When O-vacancy defect in a-In-Ga-Zn-O of metal composition In:Ga:Zn = 1:1:2 (atomic) (model 4 (162 atoms/cell)) is calculated with DD-PBE0 (remark: a learned potential made the glass; not checked against measurements; corrected for the glass's own relaxation), the long-range migration enthalpy E_m from the ground-state site, q = +2 is 1.25 eV.

When the etch step CHF3(g) → CF2 (near the surface, with no covalent bond to it) + F (on 2 Zr) + H (on 1 O) (CHF3 breaking its C-F bond) on bare monoclinic ZrO2(001) (1.07 nm² cell) is calculated with HSE06-D3(BJ)//r²SCAN+rVV10 (remark: not checked against measurements; other bonds change too; the surface is metastable, as it has a lower form), the activation energy from the adsorbed state is 0.86 eV, the TS energy relative to separated reactants is 0.37 eV, the E_a,rev is 0.62 eV and the overall energy barrier (largest energy rise from any state to any later state) is 0.86 eV.

When palladium replacing silicon (Pd_Si) in beta-silicon nitride (charge -1, spin 3/2, about Cs symmetry, nucleus: Si with 4 N at 1.68 to 1.75 Å, 2.96 Å from the atom with the most spin) is calculated with HSE06 (remark: the ground state is unsure; the isotropic part lacks core polarization), the smallest-magnitude principal value of the ²⁹Si hyperfine tensor is 1.64 MHz, the median-magnitude eigenvalue of A(²⁹Si) is 1.93 MHz and the ²⁹Si principal hyperfine coupling constant of largest magnitude is 2.98 MHz.

We ran PBE0-D3(BJ) on r²SCAN+rVV10 geometries on the reaction Sn-O + H2 → Sn-H + H-O of one molecule with one Sn-O bond in amorphous-phase ZnSnO3 (at one 1.96 Å bond selected for low product energy, attacked Sn coordinated by 5 O, leaving O by 1 Sn and 2 Zn, its other bonds at 110° and 112° to the breaking bond) (remark: a learned potential made the glass) and found that its calculated band gap at Γ of the host cell before the molecule is added is 3.13 eV and its calculated E_g(Γ) of the cell in the reactant complex is 3.19 eV.

We ran r²SCAN+rVV10 on anatase TiO2 with 1 B for Ti and 1 interstitial H in 16 formula units (lowest arrangement found, stress-free, space group P1) (remark: not checked against measurements) and found that its lattice constant along the shortest axis is 3.768 Å, its middle value of the three lattice constants is 3.780 Å, its largest lattice constant is 9.515 Å, its cell volume per formula unit is 33.88 Å^3 and its largest atomic shift from an ideal position is 1.13 Å.

When P on Si's site next to Sc on Si's site in 4H-SiC (P63mc) (4H polytype, charge +1, spin 1/2, on the quasi-cubic site of Si and the quasi-cubic site of Si, about C1 symmetry, nucleus: Sc with 5 C at 2.09 to 2.93 Å, part of the defect, 2.15 Å from the atom with the most spin) is calculated with PBEsol on HSE06 geometries (remark: not checked against measurements), the ⁴⁵Sc quadrupolar coupling constant C_Q is -7.02 MHz.

When a shorted metal-ferroelectric-metal structure of Pca2_1 ZrO2(001) with Mo(110) as top and bottom electrodes (8 cation planes thick, bcc Mo strained to fit the film, abrupt single-domain model, polarization counted from cubic fluorite, with 1 O removed for each outermost cation at its top interface, polarized toward the top interface) is calculated with HSE06 band edges on the r²SCAN+rVV10 line-up (remark: this method missed its lab check), the n-type SBH (polarization away from the interface) is 1.70 eV, the n-type SBH (polarization into the interface) is 0.84 eV, the p-type SBH (polarization away from the interface) is 3.85 eV and the Φ_p (P pointing toward the interface) is 4.71 eV.

We ran LAK on r²SCAN geometries on bulk AlP (F-43m) in which 3.12% of the aluminum sites are occupied by zinc (impurity density 7.6×10²⁰ cm⁻³) (neutral dopants in a periodic supercell, undoped r2SCAN lattice parameters, without SOC) (remark: not checked against measurements) and found that its Fermi level penetration into the valence band (rigid bands of the pure host, same hole density) is 0.129 eV and its rigid-band density of states at the Fermi level of the undoped host at the same hole concentration is 8.6e+21 per eV per cm³.

We ran rev-vdW-DF2 with HSE06 band edges on selenium replacing oxygen (Se_O) in ferroelectric lithium tantalate (R3c) (chemical potentials referenced to the elemental phases) (remark: not checked against measurements) and found that its formation energy (E_F = E_g/2) is 5.65 eV and its favoured charge state with the Fermi energy at the middle of the band gap is 2 e.

When an intralayer Si interstitial in free-standing monolayer WSi2N4 is calculated with rev-vdW-DF2, the preferred charge state when the Fermi level lies at the middle of the band gap is 0.00 e.

When cadmium replacing nickel (Cd_Ni) in Ni2Al3 (P-3m1) (element-rich limits at μ_i = μ_i(pure element) or where a vacancy formation energy reaches zero, other compounds neglected) is calculated with RPBE on r²SCAN geometries (remark: not checked against measurements), the heat of solution of bulk cadmium at the Ni-rich limit is 2.57 eV and the heat of solution of bulk cadmium at the Al-rich limit is 1.08 eV.

When an O atom (neighbours Zn at 2.04 Å (which has 5 O), In at 2.06 Å (6 O), In at 2.13 Å (6 O), Ga at 2.25 Å (5 O)) in In-Ga-Zn oxide (amorphous, 3:1:2 metal atomic ratio) (quenched sample no. 7, free of defects, convolved with a 1 eV broadening function, energies calibrated on the observed peak of ZnO) is calculated with LAK with a full core hole on r²SCAN geometries (remark: such values missed their lab check; a learned potential made the glass), the E_onset (O K-edge, σ = 0.25 Mb) is 531.09 eV, the spectral centroid E_c of the oxygen K-edge absorption in the range 528 to 548 eV is 538.59 eV, the O K-edge XANES peak energy (peak 1 of 4) is 532.3 eV, the O K-edge XAS peak position (peak 2 of 4) is 534.5 eV, the O K-edge XANES peak position (peak 3 of 4) is 537.7 eV and the O K-edge XAS peak position (4th of 4 peaks) is 541.0 eV.

We ran rev-vdW-DF2//r²SCAN+rVV10 on the reaction O-Sb(NMe2)2* + H2S → O-Sb(NMe2)(SH)* + HNMe2 (co-reactant's ligand exchange; following O-H* + Sb(NMe2)3 → O-Sb(NMe2)2* + HNMe2; the grafted Sb is bonded to one O of the surface) on α-cristobalite SiO2(101) surface with a single-silanol density of 4.9 nm⁻² (surface supercell of 1.63 nm²) (remark: not checked against measurements) and found that its adsorption energy before reaction (negative if bound) is -0.43 eV, its energy of the separated products relative to the separated reactants is -0.41 eV, its energy of the adsorbed products relative to the separated reactants, before desorption is -0.83 eV and its energy cost of desorbing the gaseous product from the surface is 0.42 eV.

We ran r²SCAN on HSE06 geometries on B on Ga's site next to a vacancy of Ga in zinc-blende GaAs (F-43m) (charge -1, spin 1, about Cs symmetry, nucleus: Ga with 4 As at 2.44 to 2.50 Å, 4.32 Å from the atom with the most spin, mean of 2 alike) (remark: the isotropic part lacks core polarization; in a test radical the isotropic part was over 25% off the all-electron value) and found that its A_iso(⁶⁹Ga) is -12.5 MHz and its ⁶⁹Ga anisotropic hyperfine parameter b (A∥ = a + 2b) is 1.02 MHz.

When Si/Al(110) (single adatom) is calculated with PBEsol (remark: the same calculation in r2SCAN+rVV10 missed its lab check on barriers), the E_d (hopping, easiest direction) is 0.759 eV, the second-lowest directional hopping barrier for surface diffusion is 0.987 eV and the exchange-mechanism migration barrier of the adatom at the surface is 0.833 eV.

When the band of the rock of CH3 bonded to Si (the lower in wavenumber of 2 such; 3 modes per cell) at the reacting site after the step SiMe3* → SiMe2* + Me* (earlier: SiMe3(NMe2) dissociates at its bond to NMe2) on clean Ru(0001) (simulation cell of 1.0 nm²) is calculated with r²SCAN+rVV10 (remark: such values missed their lab check in r2SCAN+rVV10; the product may have lower forms), the intensity-weighted band center in the harmonic approximation is 704 cm-1 and the ν̃_harm with H replaced by ²H is 574 cm-1.

We ran RPBE//r²SCAN+rVV10 on the reaction Cl(g) → Cl(surface) on clean Ir(100) surface after uptake of 13.6 Cl atoms/nm² (cell area 1.18 nm²) (remark: r2SCAN+rVV10 missed its lab check; a rebuilt layer, which a real surface needn't reach) and found that its mean reaction energy between zero coverage and this coverage is -2.21 eV.

We ran HSE06 + transition-state theory with a kT/h prefactor on an O vacancy near the interface of the (001) face of monoclinic HfO2 on amorphous SiO2 (2.2 Å into the amorphous SiO2 from interface 1, total charge 0, reaction: among the atoms of Si-Si + NH3, a step that breaks Si-Si and N-H and forms Hf-O, Hf-N, Hf-O, Si-O and Si-H) (remark: one path at one site in one model; a more direct path may be much lower; not checked against measurements) and found that its log10 of the ZPE-corrected forward rate constant in s⁻¹ at 125 °C is 3.8, its log10 of the ZPE-corrected forward rate constant in s⁻¹ at 400 °C is 7.8, its common logarithm of the zero-point-corrected back-reaction rate in s⁻¹ at 125 °C is -25.9 and its common logarithm of the zero-point-corrected back-reaction rate in s⁻¹ at 400 °C is -9.8.

We ran r2SCAN on rhenium diffusion by exchange with a vacancy in OsAl (Pm-3m) (begun from Re on an Os site and an Os vacancy, lowest pair configuration with Re relocated to an Al site) and found that its Bader charge on Re at the saddle point is -1.42 e, its Re magnetic moment at the saddle point is 0 Bohr magnetons, its saddle-point relaxation volume is 3.6 Å^3, its shortest Re–Al separation in the transition-state geometry is 2.56 Å and its shortest Re–Os separation in the transition-state geometry is 2.60 Å.

We ran r2SCAN on antipolar orthorhombic (Pbca) ZrO2 with Al on 6.25% of the cation sites and Ta on 6.25% of the cation sites (clamped to the polar phase's (001) plane at -2% biaxial strain, in its own lowest orientation, one quasi-random Zr28Al2Ta2O64 cell) (remark: not checked against measurements) and found that its total energy relative to the ferroelectric orthorhombic (Pca2_1) film is 0.8 meV per formula unit.

We ran PBEsol on monoclinic (P21/c) ZrO2 with Ba on 6.25% of the cation sites and compensating vacancies on 3.12% of the O sites (clamped to the polar phase's (111) plane at 0% biaxial strain, in its own lowest orientation, one quasi-random Zr30Ba2O62 cell) (remark: not checked against measurements; the monoclinic phase is strongly distorted) and found that its total energy relative to the ferroelectric orthorhombic (Pca2_1) film is 42.9 meV per formula unit.

We ran PBEsol on HSE06 geometries on S on P's site next to a vacancy of In in zinc-blende InP (F-43m) (charge 0, spin 1, about Cs symmetry, nucleus: P with 3 In at 2.52 to 2.53 Å, 3.99 Å from the atom with the most spin) (remark: the ground state is unsure; the isotropic part lacks core polarization; in a test radical the isotropic part was over 25% off the all-electron value) and found that its isotropic hfcc a(³¹P) is 119 MHz and its axial hyperfine parameter b of phosphorus-31 (with A∥ = a + 2b) is 13.5 MHz.

When the band of the antisymmetric Al-N stretch of NH bonded to three Al (one mode per cell) at the reacting site before the step N-H* + MoO2Cl2 → N-MoO2Cl* + HCl on AlN(10-10), with one NH2 on each top Al and one H on each top N (0.9 nm² cell) is calculated with r²SCAN+rVV10, the mean bond length ⟨r⟩ of the stretching bonds is 1.896 Å and the bond-projected interatomic force constant in Cartesian coordinates is 8.9 eV/Å².

We ran G0W0@ωB97X-D3(BJ)//ωB97X-D3(BJ) on gaseous B(OiPr) (name: isopropoxoboron) and found that its binding energy of occupied level 1, counted from the highest, with levels of like energy grouped is 9.1 eV, its binding energy of occupied level 2, counted from the highest, with levels of like energy grouped is 12.6 eV, its binding energy of occupied level 3, counted from the highest, with levels of like energy grouped is 12.8 eV, its binding energy of occupied level 4, counted from the highest, with levels of like energy grouped is 14.0 eV, its binding energy of occupied level 5, counted from the highest, with levels of like energy grouped is 14.3 eV and its binding energy of occupied level 6, counted from the highest, with levels of like energy grouped is 14.8 eV.

When a neutral Ga atom on Si's site in clean Si(001)-2×1, strained by +3.0% in its plane (2.51 nm² cell) is calculated with HSE06-D3(BJ)//r²SCAN+rVV10 (remark: r2SCAN+rVV10 missed its lab check; a bare dimer is flat rather than buckled in some state; a structure isn't fully relaxed; includes a rearrangement of the surface; its electronic state is in doubt; on this stretched face a flat dimer may be lower; the reference has a trapped carrier, so it depends on that one's depth), the third-layer segregation energy under a dimer row, referenced to the ninth layer, negative if favourable is -0.64 eV and the segregation energy from the ninth to the fourth atomic layer (under a dimer row), negative if favourable is -1.00 eV.

When a shorted capacitor of monoclinic (P21/c) HfO2 (001) between RuAl(110) electrodes (8 cation planes thick, clamped to the polar phase's lattice, twofold axis a along the polar phase's long axis, CsCl-type RuAl strained to fit the film, abrupt single-domain model) is calculated with r²SCAN+rVV10 (remark: the same calculation in HSE06 missed its lab check), the interfacial E_C − E_F (top and bottom average) is 1.55 eV and the mean VBO of the two electrode interfaces (E_F − E_V) is 3.08 eV.

When inward migration of S at the N-terminated (10-11) surface of ε-TaN (1.2 S atoms/nm², from the most stable surface site to the most stable site 2.15–4.3 Å below the surface) is calculated with BEEF-vdW + harmonic transition-state theory on rescaled rev-vdW-DF2 geometries and vibrations (remark: not checked against measurements; rough, as the saddle is mainly a motion of other atoms; the saddle leads to a state with a displaced host atom), the log₁₀(k/s⁻¹) at 200 °C is -91.0, the log₁₀(k/s⁻¹) at 300 °C is -73.0 and the log₁₀(k/s⁻¹) at 400 °C is -60.3.

We ran HSE06 on a Si dangling bond (backed by three Si, a centre of the Pb family) near the interface of SiO2 on Si0.75Ge0.25(110) strained to the silicon lattice (0.7 Å into the Si0.75Ge0.25 from interface 2, total charge 0, reaction: Si-H → H in one of that atom's back bonds) (remark: one path at one site in one model; the end is hardly a minimum; this method missed its lab check) and found that its activation energy of the reverse reaction is 0.01 eV and its total-energy change from initial to final state is 1.99 eV.

We ran LAK with a full core hole on r²SCAN geometries on an O atom (neighbours Ga at 1.87 Å (which has 4 O), Ga at 1.99 Å (5 O), In at 2.06 Å (4 O); 3.91 Å from the defect) at an O vacancy (charge 0; the missing O was bonded to 3 Ga; nearest metals Ga at 1.4 Å, Ga at 1.9 Å, Ga at 2.3 Å, In at 3.4 Å and Ga at 3.7 Å) in a-InGaO (In:Ga = 1:1) (1 eV broadening, energies calibrated against the measured ZnO peak) (remark: such values missed their lab check; a learned potential made the glass) and found that its E_onset (O K-edge, σ = 0.25 Mb) is 531.93 eV, its spectral centroid E_c of the oxygen K-edge absorption in the range 528 to 548 eV is 538.91 eV, its O K-edge XANES peak energy (peak 1 of 5) is 533.7 eV, its O K-edge XAS peak position (peak 2 of 5) is 536.2 eV, its O K-edge XANES peak position (peak 3 of 5) is 538.1 eV and its O K-edge XAS peak position (4th of 5 peaks) is 540.5 eV.

When the uncharged aqueous species [Pt(C2H3N3)(OH)4(H2O)] (octahedral, singlet, ligand bound by 1 ring N, protonated at ring N; ligand, in any protonation state: 1,2,4-triazole) is calculated with B3LYP-D4/C-PCM with no outer waters, the internuclear distance between the most positively charged H and the O bonded to it is 0.975 Å, the zero-point energy (ZPE) is 373.0 kJ/mol and the coordination number of platinum is 6.

We ran r2SCAN on a Ga atom (bonded to 4 O at 1.80 to 1.90 Å) in In-Ga-Zn oxide (amorphous, 1:3:2 metal atomic ratio) (defect-free, melt-quenched sample 6) (remark: such values missed their lab check; a learned potential made the glass; the sign means little, as η is near 1) and found that its ⁷¹Ga quadrupole coupling constant (C_Q) is -15.7 MHz and its EFG asymmetry parameter η is 0.96.

When the reaction NH3(g) + C2H5* → NH2* + C2H6(g) (exchange with a surface group; the molecule's H atom bonds to the surface group's C atom, and the rest of the molecule stays on the surface) at a surface Ga atom on otherwise unpassivated GaN(10-10) surface (neighbouring N capped by H, 1.32 nm² simulation cell) is calculated with r²SCAN+rVV10 (remark: not checked against measurements), the adsorption energy before reaction (negative if bound) is -1.69 eV, the energy of the separated products relative to the separated reactants is -0.45 eV and the energy of the adsorbed products relative to the separated reactants, before desorption is -0.29 eV.